At the PBEsol on r2SCAN geometries level, dissolved Na in HfC [Fm-3m] (rich limits set by the pure elements or spontaneous vacancies, ignoring other compounds) (remark: the same calculation in r2SCAN missed its lab check; this route is in doubt) shows an equilibrium activation energy for diffusion by the Hf vacancy mechanism, relative to its most stable site (Hf-rich limit) of 10.94 eV and an equilibrium activation energy for diffusion by the Hf vacancy mechanism, relative to its most stable site (C-rich limit) of 9.72 eV.